Li substituting for Ag in YRhAuAg (Pmmm) (1 in 8) was studied in r²SCAN+SOC (remark: doubtful), where its near-Fermi-level density of states (DOS, window half-width ≈ 0.4 eV) equals 0.205 states/eV per atom. The (11-20) surface of Ni3GeSi (P-6m2) (9.5 Å film) was studied in r²SCAN, where its average distance from each atom to its closest neighbor equals 2.314 Å, its slab thickness between the outermost nuclei equals 7.858 Å and its smallest interatomic separation equals 2.167 Å. Within TM, neutral boron on the arsenic site (site 2 of 2) in As1 B3 N2 (P3m1, #156) (48-atom cell) is found to have a near-Fermi-level density of states (DOS, window half-width ≈ 0.4 eV) of 0.058 states/eV per atom. Within LDA, Ca1 H1 P1 Zn1(112̄0) surface (R3̄m, #166) (6.0 Å film) is found to have a conduction band minimum below the vacuum level of 3.07 eV. C1 Mg1 N2(010) surface (Pnma, #62) (4.9 Å film) was studied in HSE, where its calculated VBM–CBM gap equals 4.32 eV. Within r²SCAN, Nb2Ir2GaSb (I-42d) is found to have a harmonic average of the effective mass of holes over crystal directions of 0.418 m_e. Within HSE, Mn5 Ta4 W1(110) surface (P4/mmm, #123) (8.5 Å film) is found to have an E_vac − EF of 4.82 eV. Within GGA-PBEsol, Pb2 Pd1(100) surface (I4/mcm, #140) (6.9 Å film) is found to have a near-Fermi-level density of states (DOS, window half-width ≈ 0.2 eV) of 0.340 states/eV per atom. Within r²SCAN+rVV10, a neutral lead vacancy in double perovskite Pb₂CoTeO₆ (C2/m, #12) (30-atom cell) is found to have a net μ_spin per cell of 11 μB and a highest spin magnetic moment among all atomic sites of 2.876 μB. Within optPBE-vdW, Ag2 In1 Mg1 Sr12 (Cmmm, #65) is found to have a near-Fermi-level density of states (DOS, window half-width ≈ 0.4 eV) of 1.037 states/eV per atom. Within HSE06+D3(BJ), a nanosheet of Cu1 O4 S1 (P2₁/m, #11) (1 layer) (remark: not the ground state) is found to have a calculated VBM–CBM gap of 3.51 eV. Ca2 Ge1 P2 (Cmc2₁, #36) was studied in r²SCAN, where its calculated VBM–CBM gap equals 0.38 eV.